formula & system & functional & remark & shortest edge of the pseudocubic cell [Å] & middle edge of the pseudocubic cell [Å] & longest edge of the pseudocubic cell [Å] \\
\hline
polar orthorhombic ZrO$_2$ (space group 29) with a cation-site Ti fraction of 12.5% & +2% biaxial strain relative to the polar phase's (001) plane, lowest-energy orientation for this phase, one Zr$_{28}$Ti$_4$O$_{64}$ SQS cell & LDA & not checked against measurements & 4.921 & 5.071 & 5.289 \\
polar orthorhombic Hf$_{0.5}$Zr$_{0.5}$O$_2$ (Pca2₁) with N on 3.12% of anion sites, charge-compensated by vacancies on 1.56% of O sites & +2% biaxial strain relative to the polar phase's (111) plane, lowest-energy orientation for this phase, one Hf$_{16}$Zr$_{16}$O$_{61}$N$_2$ SQS cell & PBEsol & not checked against measurements & 5.078 & 5.101 & 5.293 \\
antipolar orthorhombic (Pbca) Hf0.5Zr0.5O2 with Sr on 6.25% of the cation sites and compensating vacancies on 3.12% of the O sites & clamped to the polar phase's (001) plane at -2% biaxial strain, in its own lowest orientation, one quasi-random Hf15Zr15Sr2O62 cell & r²SCAN+rVV10 & not checked against measurements & 4.945 & 5.169 & 5.279 \\
HfO$_2$ in the orthorhombic Pbcn structure with 3.12% Si and 3.12% Ti substitution on the cation sublattice & cell and ions relaxed to zero stress, single Hf$_{30}$SiTiO$_{64}$ SQS cell & PBEsol & not checked against measurements & 4.878 & 5.159 & 5.671 \\
antipolar orthorhombic HfO$_2$ (space group Pbca) doped with La on 12.5% of cation sites and compensating vacancies on 3.12% of O sites, dopants filling successive adjacent cation planes stacked along the polar-phase c axis & variable-cell relaxation to zero stress, Hf$_{28}$La$_4$O$_{62}$ supercell & r²SCAN+rVV10 & not checked against measurements & 5.082 & 5.147 & 5.243 \\
Ba/Nb co-doped tetragonal Hf$_{0.5}$Zr$_{0.5}$O$_2$ (P42/nmc) with 6.25% Ba and 12.5% Nb on the cation sites & cell and ions relaxed to zero stress, single Hf$_{13}$Zr$_{13}$Nb$_4$Ba$_2$O$_{64}$ SQS cell & r²SCAN+rVV10 & not checked against measurements; the tetragonal cell is distorted, and is tetragonal only on average & 5.120 & 5.124 & 5.313 \\
charge-compensated Tb-doped tetragonal HfO$_2$ (P42/nmc) with Tb on 18.8% of cation sites and vacancies on 4.69% of O sites & cell and ions relaxed to zero stress, single Hf$_{26}$Tb$_6$O$_{61}$ SQS cell & r²SCAN+rVV10 & not checked against measurements; the tetragonal cell is distorted, and is tetragonal only on average; nearer to cubic than to tetragonal & 5.127 & 5.127 & 5.130 \\
Al-P co-doped m-Hf$_{0.5}$Zr$_{0.5}$O$_2$ (P21/c), 6.25 cat% Al and 6.25 cat% P & cell and ions relaxed to zero stress, single Hf$_{14}$Zr$_{14}$Al$_2$P$_2$O$_{64}$ SQS cell & PBEsol & not checked against measurements; a more distorted form of the stress-free monoclinic phase is lower & 5.125 & 5.151 & 5.317 \\
Ba-Mo co-doped m-ZrO$_2$ (P21/c), 3.12 cat% Ba and 3.12 cat% Mo & cell and ions relaxed to zero stress, single Zr$_{30}$BaMoO$_{64}$ SQS cell & r²SCAN+rVV10 & not checked against measurements & 5.143 & 5.254 & 5.273 \\
tetragonal (P42/nmc) Hf0.5Zr0.5O2 with Sr on 3.12% of the cation sites and Ta on 6.25% of the cation sites & stress-free, one quasi-random Zr15Hf14Ta2SrO64 cell & r²SCAN+rVV10 & not checked against measurements; the tetragonal cell is distorted, and is tetragonal only on average & 5.098 & 5.102 & 5.169 \\
antipolar orthorhombic (Pbca) ZrO2 with Se on 3.12% of the anion sites & stress-free, Zr32O62Se2 cell & r²SCAN+rVV10 & not checked against measurements & 5.079 & 5.114 & 5.305 \\
polar orthorhombic (Pca21) ZrO2 with Sr on 6.25% of the cation sites and compensating vacancies on 3.12% of the O sites & clamped to the polar phase's (001) plane at -2% biaxial strain, in its own lowest orientation, one quasi-random Zr30Sr2O62 cell & r²SCAN+rVV10 & not checked against measurements & 4.965 & 5.188 & 5.319 \\